Calculated properties

crystal & system & functional & remark & thermodynamic threshold energy at 0 K [eV] \\
\hline
e + MoH$_2$Cl$_2$ → H + MoHCl$_2$+ + 2e (dissociative ionization, gas phase) & - & r2SCAN-D4//ωB97X-D3(BJ) & not checked against measurements & 11.21 \\
gas-phase electron-impact dissociative ionization e + SiF2I2 → SiFI2⁺ + F + 2e & - & B2GP-PLYP-D3(BJ)//ωB97X-D3(BJ) & not checked against measurements & 13.87 \\
gas-phase dissociative electron attachment e⁻ + C6F14 → n-C4F9⁻ + C2F5 & parent molecule: perfluorohexane & B2GP-PLYP-D3(BJ)//ωB97X-D3(BJ) & not checked against measurements & 1.53 \\
gas-phase dissociative ionization e⁻ + 1,4-C6H4F2 → C6H3F2⁺ (SMILES Fc1[c]cc(F)cc1) + H + 2 e⁻ & parent molecule: 1,4-difluorobenzene & B2GP-PLYP-D3(BJ)//ωB97X-D3(BJ) & this method's mean absolute error is over its lab check's limit & 14.06 \\
gas-phase dissociative electron attachment e⁻ + GaCl2(Me-amd) → GaCl(Me-amd) + Cl⁻ & Me-amd: N,N'-dimethylacetamidinato & B2GP-PLYP-D3(BJ)//ωB97X-D3(BJ) & not checked against measurements & 1.01 \\
gas-phase DEA reaction B(GeH$_3$)Cl$_2$ + e⁻ → B(GeH$_3$)Cl⁻ + Cl & - & B2GP-PLYP-D3(BJ)//ωB97X-D3(BJ) & not checked against measurements; a ground state's spin is unsure & 4.08 \\
gas-phase dissociative ionization e⁻ + MoCpMe(CO)3 → MoCp(CO)3 + CH3⁺ + 2 e⁻ & - & PBE0-D3(BJ)//ωB97X-D3(BJ) & not checked against measurements & 11.85 \\
gas-phase ion-pair formation e⁻ + Y(iPr-fmd) → Y⁺ + iPr-fmd⁻ + e⁻ & iPr-fmd: N,N'-diisopropylformamidinato & B2GP-PLYP-D3(BJ)//ωB97X-D3(BJ) & not checked against measurements; a ground state's spin is unsure & 8.90 \\